Calculated properties

Task: estimate the TASK result for a regular Hf atom (as a self-trapping site) near the interface of La-doped HfO2/SiO2 on Si(001) (3.9 Å into the amorphous HfO2 from interface 2, the first interface of SiO2 with HfO2, at a site bonded to 5 O) (remark: one site in one model; shallow levels aren't counted).
Answer: stable charge across the gap of Si 0.00 e